First-principles data

[DFT (PBEsol)] Li3AgH4Se4 in P2 (remark: without LO-TO splitting): maximum zone-center phonon frequency (no LO-TO splitting) = 2257 cm^-1